Computed values

[HSE06] zinc-blende InP (F-43m), Sr on In's site, charge -1: distance from Sr to P (the 4 nearest P) = 2.82 Å, stretching force constant between Sr and P (the 4 nearest P) = 5.3 eV/Å²